First-principles data

MS2 predicts that YTeBr (P4/nmm) has a heat of formation of -1.66 eV atom⁻¹.